formula & space group & case & method & remark & log10 of the solubility in I atoms per host atom (100 °C) & log10 of the solubility in I atoms per host atom (400 °C) & log10 of the solubility in I atoms per host atom (800 °C) \\
\hline
cubic metallic rhodium & Fm-3m, No. 225 & iodine in an interstitial position (I_i), P_HI = P_H2 = 1 bar, solid solution only, compounds not considered & r2SCAN+rVV10 on rescaled r2SCAN geometries & not checked against measurements; the small cell strains the interstitial, raising its energy & -120.9 & -69.2 & -45.1 \\